Computed values

At the r2SCAN level, ZnAl2P2I2 [C2] (remark: doubtful: it includes the strain energy of another functional's geometry) shows an energy of formation of -0.5 eV per atom. At the PBEsol level, Li3Cd [Fm-3m] (+1.5% uniaxial strain along [111], other dimensions held) (remark: doubtful: the k-mesh, or the interpolation on it, may be too coarse) shows a density of states within about 0.2 eV of the Fermi level of 0.449 states/eV per atom and a mean Fermi velocity of 7.758 10⁵ m/s.